DFT results

With rev-vdW-DF2//r2SCAN+rVV10, we obtain for the reaction SiH2Cl* + H* → SiH2* + HCl(g) (elimination from an adsorbed fragment; the group's Cl leaves with the other site's H, and its Si atom bonds to that site) at an atom of a step's edge and the lower terrace's nearest (Si-SiH2Cl and C-H) on otherwise H-covered 4H-SiC(000-1) with bilayer steps (2.62 nm² cell) (remark: not checked against measurements) a ΔE_rxn (separated products) of 1.66 eV, an energy of reaction to the adsorbed products (desorption not included) of 1.38 eV and an E_des of the gaseous product of 0.28 eV.

Calculations on Pca2₁ Hf0.5Zr0.5O2 with 6.25% Al on cation sites, compensated by vacancies on 1.56% of O sites (epitaxially strained to the (001) plane of the polar phase at -2% biaxial strain, in its own lowest-energy orientation, single Hf15Zr15Al2O63 SQS) with HSE06 on r2SCAN+rVV10 geometries (remark: not checked against measurements) yield a calculated band gap (counting any defect levels) of 5.16 eV.

Calculations on the gas-phase ion-pair formation e⁻ + IrMe(CO)2 → Ir(CO)2⁻ + CH3⁺ + e⁻ with PBE0-D3(BJ)//ωB97X-D3(BJ) (remark: not checked against measurements) yield a thermochemical onset at 0 K of 10.34 eV.

With HSE06 hybrid DFT, we obtain for F migration by the vacancy mechanism in alpha-Al2O3 (R-3c) (path: the lowest for long-range travel, on O's site, paired with a vacancy of O, charge +1) (remark: a rival form or path lies close; not checked against measurements) a migration volume (positive if pressure raises the barrier) of 2.9 Å³, a strain derivative of the migration barrier for biaxial strain in the (001) plane (tensile positive) of -175 meV/%, a (∂E_m/∂ε)_min over orientations, uniaxial stress along [100], tension positive of -75 meV/% and an upper limit over orientations of the slope of hopping barrier versus tensile strain, uniaxial loading along [100] of -35 meV/%.

With r2SCAN+rVV10//rev-vdW-DF2, we obtain for the reaction BHOH* → BOH* + H* on Mo(321) (remark: the same calculation in rev-vdW-DF2 missed its lab check) an E_TS − E_IS, with the adsorbed reactant as initial state of 0.17 eV.

Calculations on an O atom (bonded to 2 In, 1 Ga and 1 Zn; 3.76 Å from the defect) at interstitial H (charge -1; as a hydroxyl; nearest metals Ga at 2.4 Å, In at 2.7 Å, In at 2.8 Å, Ga at 3.1 Å and Zn at 3.4 Å) in amorphous indium gallium zinc oxide with an atomic ratio of In:Ga:Zn = 1:3:2 with HSE06 on r2SCAN geometries (remark: such values missed their lab check; a learned potential made the glass; metals trap two of the electrons, and in HSE06 such forms are almost never as stable as charge +1; the sign means little, as η is near 1) yield a NQCC C_Q for ¹⁷O of -4.49 MHz.

Calculations on the surface reaction CH3CH* + O* ⟶ CH3C* + OH* on the Ru(10-11) slab with harmonic transition-state theory on r2SCAN+rVV10//rev-vdW-DF2 (remark: the same calculation in rev-vdW-DF2 missed its lab check on barriers) yield a lg(k_f/s⁻¹) at 200 °C, site-normalised, unit coverages of 3.5, a lg(k_f/s⁻¹) at 300 °C, site-normalised, unit coverages of 5.4, a lg(k_f/s⁻¹) at 400 °C, site-normalised, unit coverages of 6.6 and a log10 of the reverse rate constant in s⁻¹ at 300 °C, per site at unit coverages of 1.4.

Calculations on the Σ17 (530)[001] symmetric tilt grain boundary in fcc Cu with r2SCAN meta-GGA (remark: not checked against measurements) yield an ideal work of separation of 2.93 J m⁻².